When MgTe2O5 in Pbcn is calculated with r2SCAN+rVV10, the theoretical density is 5.21 g/cm³, the ΔE vs. competing phases is 12 meV atom⁻¹ and the cohesive energy is 4.29 eV atom⁻¹. We ran rev-vdW-DF2 on Ga7BSe20 in Cm and found that its theoretical density is 5.03 g/cm³ and its ΔE vs. competing phases is 34 meV atom⁻¹.